DFT results

MgO$_6$Ta$_2$ (space group C2/m)
functional: r²SCAN
remark: doubtful
hole mass (harmonic mean over directions): 2.835 m_e

BiCa$_3$N (space group P6$_3$/mmc), at the lattice parameters of Ca$_3$NSb
functional: r²SCAN
calculated band gap: 0.92 eV

GaN$_2$Sc (space group Cm), uniaxial [010] strain of -1%
functional: LAK
calculated band gap: 2.74 eV

Ca3Ag (space group Pm-3m)
functional: LDA
volume: 29.2 Å³ per atom